LDA predicts that trigonal Al<sub>7</sub>Cu<sub>3</sub>Ni<sub>4</sub> (space group P3m1) has a magnetic moment of 0.1 μB per atom.
When AsMnRu (Fe2P type, P-62m) at ambient pressure is measured, the saturation moment per atom is 1.3 μB. PBE predicts that hexagonal AsMnRu (space group P-62m) (at 6 GPa) has a magnetic moment of 1.3 μB per atom.
In the lab, MnPdSb (C1b, F-43m) shows a saturation moment per atom of 1.32 μB. LAK predicts that tetragonal MnPdSb (space group I-4m2) (remark: not the ground state) has a magnetic moment of 0.0 μB per atom.
PBEsol predicts that monoclinic Mg<sub>2</sub>MnSe<sub>3</sub> (space group C2/m) (+2% biaxial strain in the (100) plane, other dimensions held) has a magnetic moment of 0.0 μB per atom.
PBE+U predicts that MoCo2FeO6 (space group R3, #146) has a magnetic moment of 0.4 μB per atom.
PBE gives monoclinic Cl<sub>2</sub>H<sub>4</sub>NiO<sub>2</sub> (space group C2/m) a magnetic moment of 0.2 μB per atom.
PBE predicts that tetragonal Co<sub>5</sub>NiTi<sub>4</sub> (space group P4/mmm) (+2.4% uniaxial strain along [100]) (remark: doubtful: the run may have ended in a false, metastable or unconverged electronic or spin state) has a magnetic moment of 0.2 μB per atom.
LDA gives ZnCo (space group Pm-3m) a magnetic moment of 0.3 μB per atom.
PBE+U predicts that Ba2Sr3Cr5O15 (space group P4mm) has a magnetic moment of 0.1 μB per atom.
HSE06 predicts that orthorhombic HfSe<sub>4</sub>V (space group Cmmm) has a magnetic moment of 0.2 μB per atom.
LDA gives tetragonal NbO<sub>4</sub>V (space group I-4m2) (+1% biaxial strain in the (001) plane) a magnetic moment of 0.3 μB per atom.
PBEsol gives tetragonal FeMnNi<sub>5</sub>Pt (space group P4/mmm) (-0.5% biaxial strain in the (100) plane) a magnetic moment of 1.2 μB per atom.
PBE+D3(BJ) gives orthorhombic CuO<sub>4</sub>Se (space group Cmcm) a magnetic moment of 0.2 μB per atom.
LDA gives cubic CoHfSi (space group F-43m) (-2.25% biaxial strain in the (110) plane, other dimensions held) a magnetic moment of 0.1 μB per atom.
PBE+U predicts that Cs4PbNi3F12 (space group R-3m) has a magnetic moment of 0.3 μB per atom.
As measured, MnNi2Sb (Fm-3m) has a saturation moment per atom of 0.88 μB (L2_1). r2SCAN gives Heusler MnNi<sub>2</sub>Sb a magnetic moment of 1.1 μB per atom.
PBE predicts that trigonal CoInNi (space group P3m1) (+2% biaxial strain in the (0001) plane) has a magnetic moment of 0.4 μB per atom.
PBE predicts that rhombohedral AlCr<sub>2</sub>CuSe<sub>6</sub> (space group R3) has a magnetic moment of 0.5 μB per atom.
revPBE predicts that EuZn2PAs (space group P3m1) has a magnetic moment of 1.4 μB per atom.
PBE+U predicts that triclinic Cd<sub>2</sub>Cr<sub>3</sub>O<sub>8</sub> (space group P-1) has a magnetic moment of 0.0 μB per atom.
PW91 gives BaTi3O6 (space group P4/mmm) a magnetic moment of 0.2 μB per atom.
PBEsol predicts that orthorhombic MnNiPd<sub>2</sub> (space group Pmm2) (+5.4% shear strain between [100] and [010]) has a magnetic moment of 1.1 μB per atom.
PBEsol predicts that cubic Fe<sub>4</sub>LaSb<sub>12</sub> (space group Im-3) (+2.25% biaxial strain in the (111) plane) has a magnetic moment of 0.1 μB per atom.
rev-vdW-DF2 gives triclinic Cl<sub>5</sub>O<sub>4</sub>Re<sub>2</sub> (space group P1) (-0.75% biaxial strain in the (001) plane) a magnetic moment of 0.1 μB per atom.
PBE gives monoclinic CrO<sub>2</sub>Pd (space group C2/m) (-2.25% biaxial strain in the (010) plane) a magnetic moment of 0.0 μB per atom.
rev-vdW-DF2 predicts that trigonal SSe<sub>3</sub>SnV (space group P3m1) has a magnetic moment of 0.2 μB per atom.
PBE predicts that γ-HMnO<sub>2</sub> (space group P2<sub>1</sub>/c) (+1.5% shear strain between [100] and [010]) has a magnetic moment of 0.0 μB per atom.
optB86b-vdW gives hexagonal Ge<sub>6</sub>Mn<sub>3</sub>Nb<sub>3</sub>Y (space group P6mm) (+1.6% biaxial strain in the (0001) plane) a magnetic moment of 0.5 μB per atom.
MS2 predicts that hexagonal CoRh (space group P-6m2) (+1% biaxial strain in the (0001) plane) has a magnetic moment of 1.3 μB per atom.
PW91 predicts that tetragonal CoFe<sub>6</sub>Pt (space group P4/mmm) (-0.8% biaxial strain in the (100) plane) has a magnetic moment of 2.2 μB per atom.
rev-vdW-DF2 gives monoclinic NiP<sub>2</sub>Se<sub>6</sub>Sn (space group C2) a magnetic moment of 0.2 μB per atom.
PBE gives rhombohedral LiMn<sub>6</sub>P<sub>4</sub> (space group R-3m) a magnetic moment of 1.0 μB per atom.